Simulation summary

formula & space group & case & functional & remark & result \\
\hline
PdPt2Sb2 & R-3m & (11-20) surface, 8.0 Å film & SG4 & doubtful: it includes the strain energy of another functional's geometry & surface energy 1.35 J/m² \\
tetragonal Cu$_2$HfSi$_2$ & I4/mmm & - & DFT-HSE06 & - & calculated band gap 0.00 eV \\
hexagonal AlAs$_2$Zr$_6$ & P$\bar{6}$2m & - & LAK & - & density of states within about 0.4 eV of the Fermi level 0.395 states/eV per atom \\
rhombohedral CoPt$_3$ (10$\bar{1}$0) surface & R$\bar{3}$m & 7.8 Å thick & DFT-PBEsol & - & mean distance to the nearest neighbour 2.564 Å; distance between the film's outermost nuclei 7.050 Å; shortest distance between two atoms 2.380 Å \\
rhombohedral BaInPtZn & R3m & Al dopant on a Pt site, site fraction 1/8 & DFT-PBEsol & - & substitution energy 1.31 eV \\
AgAl & P-3 & neutral Al vacancy, 36-atom cell & DFT-PBEsol & - & density of states within about 0.4 eV of the Fermi level 0.269 states/eV per atom \\
Ga19Pb2N9P12 & P1 & far pair & DFT-r2SCAN & doubtful: the cells may differ in a second way, such as a distortion that only some of them made, so their differences needn't come from the stated change & interaction energy of the pair (negative for attraction) -0.301 eV \\
YP5 & P21/m & (001) surface, 5.2 Å film & DFT-PBEsol & - & surface energy 1.04 J/m² \\
monoclinic N$_9$Nb$_8$Re & Cm & middle one of the dopant pairs & DFT-r2SCAN & - & shortest distance between the two Re atoms 4.529 Å \\
cubic Al$_3$Mn$_4$Zn & Im$\bar{3}$m & - & DFT-PBEsol & - & density of states within about 0.4 eV of the Fermi level 0.838 states/eV per atom; spin polarisation near the Fermi level -63.77 %; highest zone-centre vibration of the computed cell 379.6 cm⁻¹; largest spin moment on one atom 2.082 μB; magnetocrystalline anisotropy (positive for an easy axis) 0.000 meV/atom; magnetocrystalline anisotropy per volume (positive for an easy axis) 0.000 MJ/m³ \\
monoclinic CuMnSe$_3$Sr (010) surface & P2$_1$/m & 3.9 Å thick & DFT-HSE06 & doubtful: it includes the strain energy of another functional's geometry & surface energy 0.27 J/m² \\
orthorhombic AsLa$_2$Pd (001) surface & Cmcm & 4.4 Å thick & DFT-PBEsol & - & surface energy 1.08 J/m² \\
CdI2-type Te$_2$Ti & - & - & rVV10 & - & density of states within about 0.4 eV of the Fermi level 0.575 states/eV per atom \\
TaPt & P4/mmm & - & DFT-PBEsol & - & bulk modulus 272 GPa \\
Ir2CoNiAl4 & P4/mmm & Au substituting for Ni, 1 in 4 & HSEsol & - & density of states within about 0.4 eV of the Fermi level 0.206 states/eV per atom; spin polarisation near the Fermi level 32.17 %; net spin moment of the cell 4.303 μB; largest spin moment on one atom 1.426 μB \\
monoclinic AuInPd$_4$ (100) surface & C2/m & 12.6 Å thick & DFT-r2SCAN & - & work function 4.49 eV \\